r²SCAN gives HfMo5 intermetallic [Cmmm] an average QTAIM atomic volume of Hf of 13.6 Å³ and an average QTAIM atomic volume of Mo of 16.9 Å³. r²SCAN predicts that Ti7Bi3 intermetallic [C2/m] has a computed E_gap with SO coupling of 0.00 eV.